{"formula": "AsGaO6Sn", "sg": "P-31c", "xc": "DFT-r2SCAN", "mean atomic volume [Å3/atom]": 10}